DFT results

formula	symmetry	system	theory	volume [Å³/atom]
C8Si5Zr3	No. 156	-1% [0001] uniaxial strain	SevenNet-l3i5 (machine-learned potential)	13